First-principles data

According to N12, Sr-site Rh in antiferrodistortive SrTiO3 (1 out of 8) (remark: doubtful: it includes the strain energy of another functional's geometry) has a substitutional energy of 8.97 eV.